First-principles data

crystal  system  theory  remark  result
a-Mo72Ni16Nb12 (at.%)  -  r²SCAN  a learned potential made the glass; some cells are partly ordered  300 K resistivity by the Kubo-Greenwood (KG) method 112 micro-ohm cm
amorphous Y2O3  Si on Y's site, mean over sites  HSE06  this method missed its lab check; a learned potential made the glass; only 1 of 5 sites gave a value  vertical charge transition level above the VBM, charge 0 to +1 0.91 eV; vertical defect level below Ec, charge state 0 to +1 4.24 eV; vertical charge transition level above the VBM, charge 0 to -1 4.63 eV; vertical defect level below Ec, charge state 0 to -1 0.53 eV
non-crystalline Ge34Si23Se43 (at.%)  -  r2SCAN with HSE06's shift  a learned potential made the glass  n at 1550 nm 3.233
non-crystalline (SiO2)0.964(Ta2O5)0.036  -  r²SCAN  a learned potential made the glass  E_form -2.910 eV/atom
amorphous Al70Si30 oxide  -  r2SCAN+rVV10  a learned potential made the glass  volumetric mass density 2.934 g/cm³; tensile modulus 117.253 GPa; mean number of nearest neighbours around a cation 4.435; average bond distance 1.761 Å; E_form -3.106 eV/atom
non-crystalline Al2O3–Sc2O3 (75 mol% Al2O3, 25 mol% Sc2O3)  -  r2SCAN+rVV10  a learned potential made the glass  dielectric constant (electronic part) 3.19; static dielectric constant 11.9
amorphous Si75Y25 oxynitride with 15% N  -  HSE06  a learned potential made the glass  calculated gap with tail states 4.884 eV
amorphous As36Ga28S36  -  r2SCAN+rVV10  a learned potential made the glass  dielectric constant (electronic part) 8.68; static dielectric constant 14.6
non-crystalline O60Al40  H_i, mean over sites  HSE06  this method missed its lab check; a learned potential made the glass  vertical charge transition level above the VBM, charge 0 to +1 0.44 eV; vertical defect level below Ec, charge state 0 to +1 5.02 eV; vertical charge transition level above the VBM, charge 0 to -1 5.06 eV; vertical defect level below Ec, charge state 0 to -1 0.41 eV; vertical charge transition level above the VBM, charge -1 to 0 0.14 eV; vertical defect level below Ec, charge state -1 to 0 5.34 eV
non-crystalline Si39C41N13O7 (at.%, density 2.547 g/cm³)  -  r2SCAN+rVV10  a learned potential made the glass  scalar pressure P -4.8 GPa
non-crystalline HfO2–SiO2 (92 mol% HfO2, 8 mol% SiO2)  -  r2SCAN with HSE06's shift  a learned potential made the glass  calculated Tauc band gap 5.565 eV; n at 633 nm 2.050
non-crystalline B0.62Ca0.21Si0.17O0.87N0.41  -  r2SCAN+rVV10  a learned potential made the glass  harmonic phonon specific heat at 500 K 1.07 J/g·K; harmonic phonon specific heat at 600 K 1.16 J/g·K